{"compound": "AlHfNZr₂", "space_group": "Cmcm, No. 63", "method": "vdW-DF3-opt2", "near-Fermi-level density of states (DOS, window half-width ≈ 0.4 eV) [states/eV per atom]": 0.593}